First-principles data

Crystal	Space group	Case	Method	Remark	Result
Co3Al	Fm-3m	(110) surface, 5.9 Å film	r²SCAN	-	density of states within about 0.2 eV of the Fermi level 0.673 states/eV per atom; spin polarisation near the Fermi level -37.59 %; largest spin moment on one atom 2.139 μB
IrBa(11-20) surface	No. 194	slab thickness = 5.3 Å	HSE06	doubtful	density of states within about 0.2 eV of the Fermi level 0.414 states/eV per atom
Ru2Sc3Mg	No. 123	-	r²SCAN	-	volume 18.9 Å³/atom
BSi2P	No. 122	-	PBEsol	doubtful: the gap is so narrow that the bands may be inverted	hole mass (harmonic mean over directions) 0.293 m_e